At the r2SCAN meta-GGA level, ZnMg2SiO5 (Cmme) (remark: doubtful: it includes the strain energy of another functional's geometry) shows an enthalpy of mixing ΔH_mix from the P4/nmm end members Zn3SiO5 and Mg3SiO5 of 1.292 meV atom⁻¹.